First-principles data

rutile SnO2, interstitial O, charge 0, atom: Sn with 7 O at 2.01 to 2.20 Å, 2.2 Å from the defect / PBEsol ΔSCF on r2SCAN geometries (remark: such values missed their lab check, which had only other elements) / Sn 3d core-level shift relative to the perfect crystal 0.16 eV